First-principles data

[HSE] RhTa8, thin (110)-oriented layer, roughly 14 Å in thickness, outermost Ta sites occupied by V: computed energy band gap = 0.00 eV
[HSE] GeO2 in Cc, No. 9, (0 1 0) facet, thickness t = 8.9 Å (remark: doubtful: the cells may differ in a second way, such as a distortion that only some of them made, so their differences needn't come from the stated change): computed smallest direct gap = 4.993 eV; vs experimental value: bulk GeO2 (rutile, P42/mnm): band gap 4.68 eV
[HSE] AuBa2P in Fm-3m, No. 225, (1 1 0) facet, thickness t = 13.8 Å: computed smallest direct gap = 1.024 eV
[DFT-LDA] aragonite CaCO3 in Pnma, (001) surface, 15.9 Å film: VBM depth below vacuum = 5.37 eV
[HSE] K2PtAs2 in C2/c, neutral Pt vacancy, 30-atom cell: computed largest E_g near the Fermi energy = 1.493 eV, computed E_LUMO − E_HOMO = 1.493 eV
[r2SCAN+rVV10] Hf3Te2 in I4/mmm, No. 139, Cu_Hf center (13-fold site), 1 in every 15 substituted: electronic density of states near the Fermi level (within about 0.4 eV) = 0.511 states/eV per atom
[HSE] PtLaMg in P4/nmm, No. 129, (1 0 0) facet, thickness t = 6.3 Å (remark: doubtful: it includes the strain energy of another functional's geometry): surface energy per unit area = 0.98 J/m²
[r2SCAN+SOC] ScHf2N3 in P-3m1, (11-20) surface, 9.5 Å film (remark: doubtful: it includes the strain energy of another functional's geometry): surface energy per unit area = 3.00 J/m²
[MVS] NbSe4 in C2/c, No. 15, Zr_Nb center, 1 in every 6 substituted (remark: doubtful: the cells may differ in a second way, such as a distortion that only some of them made, so their differences needn't come from the stated change): electronic density of states near the Fermi level (within about 0.4 eV) = 0.192 states/eV per atom
[r²SCAN] Al4Ga3InCa2 in P-4m2, No. 115, neutral Al_Ga center (4-fold site), 40-atom simulation cell: electronic density of states near the Fermi level (within about 0.4 eV) = 0.255 states/eV per atom
[GGA-PBEsol] Y2Pt3PdGa2 in P3m1, neutral Pt vacancy (next to 3 Ga, 4 Pt and 4 Y), 32-atom cell: electronic density of states near the Fermi level (within about 0.4 eV) = 0.504 states/eV per atom
[PET-MAD-S 1.6 (machine-learned potential)] MoW3Ta3 in Cm, No. 8, Nb_W center (site 1 of 3), 1 in every 12 substituted: substitution energy = 0.00 eV